DFT results

Ta2Mo2Se5Te3 [P1], neutral Ta vacancy (next to 5 Se and 1 Te), 24-atom cell; r²SCAN+rVV10; density of states within about 0.4 eV of the Fermi energy 0.301 states/eV per atom
Br2K2ORb2 [I4/mmm, tetragonal], K_i^{0} defect, 35-atom cell; DFT-HSE06; computed largest E_g near the Fermi energy 1.760 eV; highest spin magnetic moment among all atomic sites 0.023 μ_B
NiPdTaTe3 [P21/m, monoclinic]; LDA (VWN); density of states within about 0.4 eV of the Fermi energy 0.478 states/eV per atom
sellaite (magnesium fluoride), (110) facet, 16.4 Å film; DFT-HSE06; electron affinity (EA) 2.21 eV
PbTe4Y2 [P-1, triclinic], H_i^{0} defect, 35-atom cell, from the pure elements; SCAN+rVV10 (remark: doubtful: it includes the strain energy of another functional's geometry); ΔE_f 1.33 eV
Ga5N6Sc [Pmm2, orthorhombic]; MACE-MPA-0 (machine-learned potential); formation enthalpy -0.67 eV atom⁻¹
RaBiO2I [C2/c]; DFT-HSE06; computed largest E_g near the Fermi energy 3.896 eV; computed gap between the highest occupied and lowest unoccupied levels 3.896 eV
Bi6S5SeTe3 [Cm, monoclinic]; rev-vdW-DF2; formation enthalpy -0.33 eV atom⁻¹